Calculated properties

## bare Cu(111), reaction C8H18O3P* + H2 → OctPO3H2 + H* at a full inhibitor layer of octylphosphonic acid (bound by OctPO3H2 → PC8H18O3* + ½ H2; 5.4 per nm²), 1.48 nm² cell, gas at 10 Pa
transition-state theory on r2SCAN+rVV10 results
remark: this method missed its lab check on layers' densities and losses; a higher saddle may lie on the way; other bonds change too
log10 of the site-normalised net rate (s⁻¹) at 150 °C, parallel reactions not considered: -8.5
log10 of the site-normalised net rate (s⁻¹) at 250 °C, parallel reactions not considered: -6.2
log10 of the site-normalised net rate (s⁻¹) at 350 °C, parallel reactions not considered: -4.8
log10 of the site-normalised net rate (s⁻¹) at 450 °C, parallel reactions not considered: -3.8

## bare TiN(100) surface, reaction Ru(tmm)(CO)3 → Ru(tmm)(CO)2* + CO* (Ru(tmm)(CO)3 = tricarbonyl(trimethylenemethane)ruthenium) at a full inhibitor layer of pinacolborane (bound by HBpin → HBpin*; 2.2 per nm²), at a gas pressure of 10 Pa, in a 1.78 nm² simulation cell
transition-state theory on rev-vdW-DF2//r2SCAN+rVV10 results
remark: not checked against measurements; from a constrained structure, not a true saddle; the product can fall back, so it assumes a further step that takes 1 s; with estimated vibrations
log10 of the site-normalised net rate (s⁻¹) at 150 °C, parallel reactions not considered: -21.6
log10 of the site-normalised net rate (s⁻¹) at 250 °C, parallel reactions not considered: -20.0
log10 of the site-normalised net rate (s⁻¹) at 350 °C, parallel reactions not considered: -19.0

## bare (0001) face of ruthenium, reaction C2H5S* → C2H5* + S* at a full inhibitor layer of diethyl disulfide (bound by Et2S2 → 2 C2H5S*; 2.5 per nm²), 1.57 nm² of surface per supercell
transition-state theory on optB88-vdW//r2SCAN+rVV10 results
remark: r2SCAN+rVV10 missed its lab check on layers' densities and losses; the loss may only thin the layer; the product can fall back, so it assumes a further step that takes 1 s; the products may lie far above their lowest places; with estimated vibrations
log10 of the site-normalised net rate (s⁻¹) at 150 °C, parallel reactions not considered: 0.6
log10 of the site-normalised net rate (s⁻¹) at 250 °C, parallel reactions not considered: 0.5
log10 of the site-normalised net rate (s⁻¹) at 350 °C, parallel reactions not considered: 0.4
log10 of the site-normalised net rate (s⁻¹) at 450 °C, parallel reactions not considered: 0.3

## OH-terminated wz-CoO(0001), 5.7 bridge-bonded OH per nm², a model for cobalt's native oxide, reaction C6H11O* + H2 → C6H12O + H* at a full inhibitor layer of 3-hexyne (bound by hexyne + H* → C6H11*; 2.8 per nm²), at a gas pressure of 10 Pa, in a 1.40 nm² simulation cell
transition-state theory on HSE06-D3(BJ)//r2SCAN+rVV10 results
remark: r2SCAN+rVV10 missed its lab check on layers' densities and losses
log10 of the site-normalised net rate (s⁻¹) at 150 °C, parallel reactions not considered: -13.1
log10 of the site-normalised net rate (s⁻¹) at 250 °C, parallel reactions not considered: -8.9
log10 of the site-normalised net rate (s⁻¹) at 350 °C, parallel reactions not considered: -6.1
log10 of the site-normalised net rate (s⁻¹) at 450 °C, parallel reactions not considered: -4.4

## bare W(110), reaction [C7H17NO2Si]H* + Hf(NMe2)4 → [C7H17NO2Si]Hf(NMe2)3* + HNMe2 (Hf(NMe2)4 = tetrakis(dimethylamido)hafnium) at a full inhibitor layer of (3-aminopropyl)triethoxysilane (bound by APTES → SiC7H18NO2* + C2H5O*; 1.3 per nm²), 1.48 nm² cell, gas at 10 Pa
transition-state theory on optB88-vdW//r2SCAN+rVV10 results
remark: not checked against measurements; its electronic state is in doubt; the reference layer relaxed to a lower form; with estimated vibrations
log10 of the site-normalised net rate (s⁻¹) at 150 °C, parallel reactions not considered: -4.7
log10 of the site-normalised net rate (s⁻¹) at 250 °C, parallel reactions not considered: -5.1
log10 of the site-normalised net rate (s⁻¹) at 350 °C, parallel reactions not considered: -5.3

## hydroxylated (-111) surface of monoclinic HfO2 with terminal and bridging OH coverages of 2.3 and 2.3 nm⁻², respectively, reaction [C4H9S]* + HfCl4 → Cl* + [C4H9S]HfCl3* at a full inhibitor layer of butanethiol (bound by BuSH + OH* → C4H9S* + H2O; 3.8 per nm²), at a gas pressure of 10 Pa, in a 1.31 nm² simulation cell
transition-state theory on ωB97M-V//r2SCAN+rVV10 results
remark: not checked against measurements; from a constrained structure, not a true saddle; in the adsorbed product the ligand only bridges to the surface; the product can fall back, so it assumes a further step that takes 1 s; the top may be a constrained point on the way into the layer; the top of the way in, as none of the reaction's own was located; with estimated vibrations
log10 of the site-normalised net rate (s⁻¹) at 150 °C, parallel reactions not considered: 3.7
log10 of the site-normalised net rate (s⁻¹) at 250 °C, parallel reactions not considered: 3.1
log10 of the site-normalised net rate (s⁻¹) at 350 °C, parallel reactions not considered: 1.1

## methylated amorphous SiO2 (a model of SiOCH), with 2.8 Si-CH3 and 1.4 OH per nm², carrying the product of O-H* + Mo(cht)(CO)3 → O-Mo(CO)3(cht·H)*, reaction Mo(CO)3(cht·H)* + H2 → Mo(CO)2(cht·H)(H2)* + CO, at a gas pressure of 10 Pa, in a 1.45 nm² simulation cell
transition-state theory on optB88-vdW//r2SCAN+rVV10 results
remark: not checked against measurements; an unconfirmed saddle; one patch of a glass that a learned potential made; the ligand could probably leave far faster unaided; the precursor's own reaction is doubtful; the slab may have a lower form; with estimated vibrations
log10 of the site-normalised net rate (s⁻¹) at 150 °C, parallel reactions not considered: -8.7
log10 of the site-normalised net rate (s⁻¹) at 250 °C, parallel reactions not considered: -6.7
log10 of the site-normalised net rate (s⁻¹) at 350 °C, parallel reactions not considered: -5.2
log10 of the site-normalised net rate (s⁻¹) at 450 °C, parallel reactions not considered: -4.2

## clean (001) surface of C54-type TiSi2, reaction [C2H5O]* + MoCl5 → Cl* + [C2H5O]MoCl4 at a full inhibitor layer of ethanol (bound by EtOH → C2H5O* + H*; 5.1 per nm²), at a gas pressure of 10 Pa, in a 1.57 nm² simulation cell
transition-state theory on rev-vdW-DF2//r2SCAN+rVV10 results
remark: not checked against measurements; an unconfirmed saddle; the adsorbed precursor is ionized, so this holds only at about one per cell; the separated products may be too high; the slab has a lower form; with estimated vibrations
log10 of the site-normalised net rate (s⁻¹) at 250 °C, parallel reactions not considered: 0.8
log10 of the site-normalised net rate (s⁻¹) at 400 °C, parallel reactions not considered: 0.1
log10 of the site-normalised net rate (s⁻¹) at 550 °C, parallel reactions not considered: -0.3

## amorphous Al2O3 with 7.2 OH/nm², reaction O-[C4H12NSi]* + WF6 → O-WF5* + [C4H12NSi]F at a full inhibitor layer of bis(dimethylamino)dimethylsilane (bound by SiMe2(NMe2)2 + H* → SiC4H12N* + C2H7N; 1.8 per nm²), at a gas pressure of 10 Pa, in a 1.11 nm² simulation cell
transition-state theory on HSE06-D3(BJ)//r2SCAN+rVV10 results
remark: not checked against measurements; an unconfirmed saddle; one patch of a glass that a learned potential made; the slab has a lower form; with estimated vibrations
log10 of the site-normalised net rate (s⁻¹) at 400 °C, parallel reactions not considered: -9.1
log10 of the site-normalised net rate (s⁻¹) at 550 °C, parallel reactions not considered: -7.6

## amorphous MoO3 with 4.1 OH per nm² (a model of molybdenum's native oxide), reaction O-H* + Ru(EtCp)2 → O-Ru(EtCp)* + EtCpH (Ru(EtCp)2 = bis(ethylcyclopentadienyl)ruthenium) at a full inhibitor layer of bis(dimethylamino)dimethylsilane (bound by SiMe2(NMe2)2 + H* → SiC4H12N* + C2H7N; 2.0 per nm²), 1.46 nm² cell, gas at 10 Pa
transition-state theory on optB88-vdW//r2SCAN+rVV10 results
remark: not checked against measurements; a higher saddle may lie on the way; a spectator ligand has slipped on or left its metal; a structure isn't fully relaxed; no saddle was found; one patch of a glass that a learned potential made; the products lie above the transition state; with estimated vibrations
log10 of the site-normalised net rate (s⁻¹) at 150 °C, parallel reactions not considered: -16.8
log10 of the site-normalised net rate (s⁻¹) at 250 °C, parallel reactions not considered: -13.7
log10 of the site-normalised net rate (s⁻¹) at 350 °C, parallel reactions not considered: -11.6

## β-Si3N4(0001) with 6.0 OH and 6.0 NH per nm², carrying the product of O-H* + Mo(PhEt)2 → O-Mo(PhEt)(PhEt·H)*, reaction Mo(PhEt)(PhEt·H)* + H2 → Mo(PhEt·H)(H2)* + PhEt (with the co-reactant's H-H bond parted), 1.50 nm² cell, gas at 10 Pa
transition-state theory on rev-vdW-DF2//r2SCAN+rVV10 results
remark: not checked against measurements; a lower path may exist; from a constrained structure, not a true saddle; the adsorbed product is no minimum; the products lie above the transition state; the reference surface relaxed to a lower form; the slab has a lower form; the surface rearranged as it relaxed; with estimated vibrations
log10 of the site-normalised net rate (s⁻¹) at 150 °C, parallel reactions not considered: -10.6
log10 of the site-normalised net rate (s⁻¹) at 250 °C, parallel reactions not considered: -8.0
log10 of the site-normalised net rate (s⁻¹) at 350 °C, parallel reactions not considered: -6.3
log10 of the site-normalised net rate (s⁻¹) at 450 °C, parallel reactions not considered: -5.0